Computed values

## GaAl$_{4}$N$_{5}$ (space group P2$_{1}$, no. 4)
r2SCAN+rVV10 results
formation energy: -1.48 eV per atom